crystal & symmetry & system & theory & average nearest-neighbor distance ⟨dNN⟩ [angstrom] & vertical distance between the film's topmost and bottommost nuclei [angstrom] & shortest interatomic contact [angstrom] \\
\hline
ytterbium bismuth antimonide YbBiSb & No. 38 & (010) surface, 6.9 Å film & DFT (PBE) & 3.175 & 4.976 & 3.023 \\